DFT results

[ωB97M-V/SMD//B3LYP-D4] the first intermediate in the aqueous cleavage of the Si-O bond of Si(OH)3-OH by HF, 4 further explicit waters, etchant at 1 mol/L, associative path; at this point: adduct: Si-O Wiberg bond order (bond to the leaving group) = 0.52, intrinsic atomic orbital charge on the central Si = 1.92 e, intrinsic atomic orbital charge on the leaving O = -0.85 e, Si-F Wiberg bond order (new bond) = 0.48
[ωB97M-V/SMD//B3LYP-D4] second intermediate in the aqueous cleavage of the Si-O bond of Si(CH3)F2-OSiH3 (a cluster model of a low-k organosilicate) by H3PO4, 3 further explicit waters, etchant at 1 mol/L, associative path; at this point: adduct: Si-O Wiberg bond order (bond to the leaving group) = 0.32, intrinsic atomic orbital charge on the central Si = 1.88 e, intrinsic atomic orbital charge on the leaving O = -0.85 e
[ωB97M-V/SMD//B3LYP-D4] second transition state in the aqueous cleavage of the Si-O bond of Si(CH3)2-O in the ring Si(CH3)2O(SiH2O)3 (a cluster model of a low-k organosilicate) by HF2⁻, 3 further explicit waters, etchant at 1 mol/L, associative path; at this point: Si-O breaks and H transfer: Si-O Wiberg bond order (bond to the leaving group) = 0.27, intrinsic atomic orbital charge on the central Si = 1.69 e, intrinsic atomic orbital charge on the leaving O = -0.95 e
[ωB97M-V/SMD//B3LYP-D4] fourth intermediate in the aqueous cleavage of the Si-O bond of SiF3-OTi(OH)3 (a cluster model of a silicate of Ti) by HF, 3 further explicit waters, etchant at 1 mol/L, associative path; at this point: adduct: Si-O Wiberg bond order (bond to the leaving group) = 0.42, intrinsic atomic orbital charge on the central Si = 1.97 e, intrinsic atomic orbital charge on the leaving O = -0.79 e
[ωB97M-V/SMD//B3LYP-D4] first transition state in the aqueous cleavage of the Si-O bond of Si(OH)2-O in the ring Si(OH)2O(SiH2O)4 (a cluster model of SiO2) by H2F3⁻, 3 further explicit waters, etchant at 1 mol/L, associative path; at this point: Si-F forms and H transfer: Si-O Wiberg bond order (bond to the leaving group) = 0.66, intrinsic atomic orbital charge on the central Si = 1.90 e, intrinsic atomic orbital charge on the leaving O = -1.02 e, Si-F Wiberg bond order (forming bond) = 0.18
[ωB97M-V/SMD//B3LYP-D4] the first transition state in the aqueous cleavage of the Si-O bond of Si(OSiH3)(OH)2-OSiH3 (a cluster model of SiO2) by OH⁻, 4 further explicit waters, etchant at 1 mol/L, associative path; at this point: Si-O forms and H transfer: Si-O Wiberg bond order (bond to the leaving group) = 0.70, intrinsic atomic orbital charge on the central Si = 1.88 e, intrinsic atomic orbital charge on the leaving O = -1.01 e, Si-O Wiberg bond order (forming bond) = 0.21
[ωB97M-V/SMD//B3LYP-D4] first transition state in the aqueous cleavage of the Si-O bond of Si(OH)3-OH by water (helped by acetic acid), 3 further explicit waters, etchant at 1 mol/L, associative path; at this point: Si-O forms and 2 H transfers: Si-O Wiberg bond order (bond to the leaving group) = 0.53, intrinsic atomic orbital charge on the central Si = 1.90 e, intrinsic atomic orbital charge on the leaving O = -0.73 e, Si-O Wiberg bond order (forming bond) = 0.46
[ωB97M-V/SMD//B3LYP-D4] first intermediate in the aqueous cleavage of the Si-O bond of SiF3-OAl(OH)3⁻ (a cluster model of a silicate of Al) by F⁻, 3 further explicit waters, etchant at 1 mol/L, associative path; at this point: adduct (remark: continuum solvation is poor at so high a charge): Si-O Wiberg bond order (bond to the leaving group) = 0.79, intrinsic atomic orbital charge on the central Si = 2.02 e, intrinsic atomic orbital charge on the leaving O = -1.08 e
[ωB97M-V/SMD//B3LYP-D4] third intermediate in the aqueous cleavage of the Si-O bond of SiF3-OAl(OH)3⁻ (a cluster model of a silicate of Al) by OH⁻, 3 further explicit waters, etchant at 1 mol/L, associative path; at this point: adduct (remark: continuum solvation is poor at so high a charge): Si-O Wiberg bond order (bond to the leaving group) = 0.52, intrinsic atomic orbital charge on the central Si = 2.00 e, intrinsic atomic orbital charge on the leaving O = -0.86 e
[ωB97M-V/SMD//B3LYP-D4] the second transition state in the aqueous cleavage of the Si-O bond of Si(OSiH3)(OH)2-OSiH3 (a cluster model of SiO2) by OH⁻, 2 further explicit waters, etchant at 1 mol/L, associative path; at this point: Si-O breaks: Si-O Wiberg bond order (bond to the leaving group) = 0.23, intrinsic atomic orbital charge on the central Si = 1.88 e, intrinsic atomic orbital charge on the leaving O = -1.03 e
[ωB97M-V/SMD//B3LYP-D4] TS1 (Si(OH)F2-OSiH3 + HF, Si–O cleavage, SiO2 cluster model, aq.), 6 further explicit waters, etchant at 1 mol/L, associative path; at this point: Si-F forms: Si-O Wiberg bond order (bond to the leaving group) = 0.76, intrinsic atomic orbital charge on the central Si = 2.03 e, intrinsic atomic orbital charge on the leaving O = -1.01 e, Si-F Wiberg bond order (forming bond) = 0.16
[ωB97M-V/SMD//B3LYP-D4] first intermediate in the aqueous cleavage of the Si-O bond of Si(NH2)3-OSiH3 (a cluster model of silicon oxynitride) by HF with HCl, 3 further explicit waters, etchant at 1 mol/L, its parts already together, associative path; at this point: adduct: Si-O Wiberg bond order (bond to the leaving group) = 0.70, intrinsic atomic orbital charge on the central Si = 1.85 e, intrinsic atomic orbital charge on the leaving O = -1.02 e, Si-F Wiberg bond order (new bond) = 0.58